First-principles data

MgScPd6 (P4/mmm), neutral missing palladium atom (next to 8 Pd and 4 Sc), 32-atom cell, from the pure elements | hybrid DFT (HSE06) (remark: doubtful: it includes the strain energy of another functional's geometry) | formation enthalpy: 1.59 eV